Simulation summary

* methylated amorphous SiO2 with 2.8 Si-CH3/nm² and 1.4 OH/nm² (model of SiOCH), reaction O-H* + WF6 → O-WF5* + HF, at a gas pressure of 10 Pa, in a 1.45 nm² simulation cell: transition-state theory on optB88-vdW//r²SCAN+rVV10 (remark: r2SCAN+rVV10 missed its lab check on sticking probabilities; one patch of a glass that a learned potential made; the slab may have a lower form) log10 of the net turnover frequency in s⁻¹ at 150 °C, neglecting competing reactions -5.1, log10 of the net turnover frequency in s⁻¹ at 250 °C, neglecting competing reactions -4.2, log10 of the net turnover frequency in s⁻¹ at 350 °C, neglecting competing reactions -3.6, log10 of the net turnover frequency in s⁻¹ at 450 °C, neglecting competing reactions -3.1
* indium gallium zinc oxide (P2/m), interstitial sulfur diffusion, with its cations ordered, path: the lowest for long-range travel along one line, charge 0: DFT (PBEsol) (remark: a rival form or path lies close; not checked against measurements) pressure derivative of the migration barrier, dE_m/dP 1.1 Å^3, strain derivative of the migration barrier for biaxial strain in the (001) plane (tensile positive) 57 meV/%, change in migration barrier per unit tensile strain, uniaxial stress along [100] 132 meV/%
* am-HfO2 with a surface OH concentration of 6.7 per nm², intact adsorbed PhSH, θ = 0.84 nm⁻²: r²SCAN on r²SCAN+rVV10 geometries (remark: one small patch, and a learned potential made the glass) ΔVL on adsorption with respect to the adsorbate-free substrate -0.18 eV
* MoTaN (P4/nmm): HSE06 hybrid DFT (remark: not checked against measurements; the lattice has imaginary phonons at 295 K in one or more functionals) G/A (ballistic) across (001) 0.194 ×10¹⁵ S/m², G/A (ballistic) across (100) 0.723 ×10¹⁵ S/m², G/A (ballistic) across (110) 0.632 ×10¹⁵ S/m², G/A (ballistic) across (101) 0.674 ×10¹⁵ S/m², G/A (ballistic) across (111) 0.614 ×10¹⁵ S/m², ⟨G/A⟩ in the ballistic limit, averaged over all plane normals 0.552 ×10¹⁵ S/m²
* homogeneous gas-phase silylation step Ni(CH2CHCH2)2 + SiH4 → Ni(CH2CHCH2)(SiH3) + CH3CHCH2: transition-state theory with Eckart tunneling on ωB97M-V//ωB97X-D3(BJ) (remark: not checked against measurements) log10 of the bimolecular rate constant in cm³/(molecule·s) at 100 °C (high-pressure limit) -21.9, log10 of the bimolecular rate constant in cm³/(molecule·s) at 200 °C (high-pressure limit) -20.0, log10 of the bimolecular rate constant in cm³/(molecule·s) at 300 °C (high-pressure limit) -18.7, log10 of the bimolecular rate constant in cm³/(molecule·s) at 400 °C (high-pressure limit) -17.8
* initially bare Cu(110), after adsorbing 1.4 H per nm², removal of one surface atom as Cu(g), 0.72 nm² cell: r²SCAN+rVV10 (remark: not checked against measurements; an upper bound) lowest removal energy found among the sites, with any ligands supplied by the surface 4.51 eV
* Si2N2O (Cmc21), F on O's site, charge -1: r2SCAN meta-GGA (remark: such values missed their lab check) initial-state N 1s BE shift vs. pristine bulk (one atom, 2.4 Å from defect center) -0.97 eV, initial-state N 1s BE shift vs. pristine bulk (one atom, 2.5 Å from defect center) -0.90 eV, initial-state N 1s BE shift vs. pristine bulk (one atom, 2.6 Å from defect center) -0.57 eV, initial-state N 1s BE shift vs. pristine bulk (one atom, 2.8 Å from defect center) -0.60 eV, initial-state N 1s BE shift vs. pristine bulk (one atom, 3.1 Å from defect center) -1.08 eV, initial-state N 1s BE shift vs. pristine bulk (one atom, 3.3 Å from defect center) -0.68 eV
* H loss from Ta(NH3)Br3* to give Ta(NH2)Br3* and H* on the N-terminated (10-11) facet of epsilon-TaN: harmonic transition-state theory on rev-vdW-DF2 (remark: this method missed its lab check on barriers) log₁₀ of the forward rate constant k_f (s⁻¹) at 200 °C 3.5, log₁₀ of the forward rate constant k_f (s⁻¹) at 300 °C 5.1, log₁₀ of the forward rate constant k_f (s⁻¹) at 400 °C 6.2, log10 k_b (s⁻¹ per site, unit coverages) at 300 °C -5.1